Simulation summary

| formula | case | method | remark | In 1s binding energy shift without final-state effects, relative to the In average in the defect-free film [eV] | initial-state chemical shift of the In 1s XPS binding energy from the same atom's defect-free value [eV] |
|---|---|---|---|---|---|
| a-InGaZnO4 at a low density of 5.24 g/cm³ | In atom (bonded to 5 O; 2.60 Å from the defect) at interstitial H (charge -1; as a hydroxyl; nearest metals Ga at 2.5 Å, In at 2.6 Å, Zn at 2.8 Å, In at 3.0 Å and In at 3.1 Å) | r²SCAN | not checked against measurements; a learned potential made the glass; metals trap two of the electrons, and in HSE06 such forms are almost never as stable as charge +1; without the cell's charged background, about 0.2 eV higher per unit of positive charge; with the core hole its sign may differ | -0.22 | 0.06 |